CuIn7Nb8F48 (space group #148)
functional: DFT-HSE06
computed least direct gap: 2.19 eV

BaCaPrBiO6 (space group #2)
functional: DFT-HSE06
remark: 4f levels left out
computed least direct gap: 3.82 eV